DFT results

Within HSE06, a (100) slab of LaTi2Ga4 (film thickness ~14 Å, plane indexed on the ordered lattice, Zn replacing the outermost Ga atoms) is found to have a calculated band gap of 0.00 eV. Within r2SCAN, the (11-20) surface plane of ScZr2Rh4Zn (No. 166) (t_film = 6.7 Å) is found to have a surface energy of 1.78 J/m². Within r2SCAN, Pt on the Ni site (4-fold site) in Ca2Ni3ZnSi4 (No. 21) (1 of 9 replaced) is found to have a substitution energy of -1.12 eV. NbMo3N4 (No. 156) was studied in OFR2, where its density of states within about 0.4 eV of the Fermi level equals 0.367 states/eV per atom. Within rev-vdW-DF2, P substituting for S (site 4 of 4) in TaWS4 (R3m) (1 in 16) is found to have a density of states within about 0.4 eV of the Fermi level of 0.338 states/eV per atom. Re on the Fe site in L12 Ni3Fe (No. 221) (1 of 8 replaced) was studied in PBEsol+DMFT, where its largest lasting moment of a d shell in the paramagnet equals 2.627 μB and its largest instantaneous moment of a d shell equals 2.822 μB. Within r2SCAN, Ga on the B site in BaPt4B4 (No. 87) (1 of 12 replaced) is found to have a lattice constant a of 8.542 Å, a lattice constant c of 3.628 Å, a mean distance from the doped site to its 6 nearest neighbours of 2.395 Å and a change in volume per atom of 3.699 %. Within PBEsol, the (100) surface plane of SrCaTe4 (No. 125) (t_film = 6.8 Å) is found to have a calculated band gap of 1.24 eV. Li3Hg2In3Se6S2 (No. 1) was studied in TPSS (remark: doubtful: it includes the strain energy of another functional's geometry), where its energy of formation equals -0.72 eV per atom. Ta2W4Ga7B (C2) was studied in r2SCAN, where its volume equals 14.9 Å³ per atom. The (110) surface plane of Cs5AgBr4 (No. 139) (t_film = 7.2 Å) was studied in PBEsol, where its electron affinity equals 1.52 eV. Within PBEsol, Ba2TiSnO6 (No. 225) is found to have a volume of 13.3 Å³ per atom. A neutral Ga antisite on the Ge site (site 5 of 5) in Ti4GaGe7 (No. 5) (48-atom supercell, elemental reference states) was studied in r2SCAN, where its defect formation energy equals -0.12 eV. The (010) surface plane of SnSiGe2 (No. 44) (slab thickness 13.6 Å, H-passivated) was studied in LDA, where its calculated band gap equals 0.00 eV. SrAs2Se4 (No. 1) was studied in TM, where its calculated band gap equals 0.93 eV. Within HISS, Zr on the La site in LaRuAsO (No. 129) (12.5% Zr doping) is found to have a density of states within about 0.4 eV of the Fermi level of 0.144 states/eV per atom. CsRbTl2I4 (No. 10) was studied in r2SCAN, where its lattice constant a equals 8.975 Å, its lattice constant b equals 5.173 Å and its lattice constant c equals 8.983 Å. The (111) surface of Rh6Al2B (Fm-3m) (9.0 Å film) was studied in r²SCAN+SOC (remark: doubtful), where its density of states within about 0.2 eV of the Fermi level equals 0.645 states/eV per atom. Pt2Ge (No. 157) was studied in PBEsol (remark: doubtful), where its density of states within about 0.4 eV of the Fermi level equals 0.224 states/eV per atom. Within LDA, ScIn2AlGaN5 (No. 8) is found to have an energy of formation of -0.95 eV per atom. The (100) surface of CrIr2Rh (I4/mmm) (5.7 Å film) was studied in PBEsol, where its density of states within about 0.2 eV of the Fermi level equals 1.348 states/eV per atom, its spin polarisation near the Fermi level equals 10.74 % and its largest spin moment on one atom equals 2.583 μB. In on the Mg site in MgHgSi2P4 (No. 82) (1 of 8 replaced) was studied in PET-OMat-S (machine-learned potential), where its substitution energy equals 1.09 eV. Experimentally, bulk NbNi2Al (Heusler, Fm-3m) has a band gap of 0 eV (a metal, no gap). Within HSE06, the (110) surface of NbNi2Al (P4/mmm) (13.7 Å film) is found to have a calculated band gap of 0.00 eV. A sheet of RhTeBr was studied in HSE06, where its electron affinity equals 4.12 eV. A neutral vacant Sn site (site 2 of 3) in SnGe (No. 4) (24-atom supercell, Sn-rich conditions) was studied in HSE06 (remark: doubtful: it includes the strain energy of another functional's geometry), where its defect formation energy equals 2.18 eV. Within SevenNet-l3i5 (machine-learned potential), the (001) surface plane of Mg2CuAs2O8 (No. 2) (t_film = 18.6 Å) is found to have a surface energy of 0.36 J/m². TiPd4Al3 (No. 166) was studied in HSE12, where its calculated band gap equals 0.00 eV. Zn on the Pd site (site 1 of 7) in Pd13Au3 (No. 38) (1 of 26 replaced) was studied in HSE06, where its density of states within about 0.4 eV of the Fermi level equals 0.906 states/eV per atom. Within PBEsol, PtSTe (No. 11) is found to have a lattice constant a of 5.029 Å, a lattice constant b of 3.828 Å, a lattice constant c of 6.584 Å, a density of 9.299 g/cm³, a mean distance to the nearest neighbour of 2.486 Å and a β of the conventional cell of 91.87 °. The (100) surface of NaLi2AgI4 (I-42m) (9.9 Å film) was studied in HSE06, where its calculated smallest direct gap equals 3.498 eV. Within r2SCAN, a neutral vacant As site (site 2 of 2) in Ca8As5S (No. 82) (28-atom supercell, elemental reference states) is found to have a defect formation energy of 1.78 eV. Within DD-r²SCANH, Cs2GeP2 (No. 72) is found to have a calculated widest gap near the Fermi level of 2.438 eV and a calculated gap between filled and empty levels of 2.438 eV.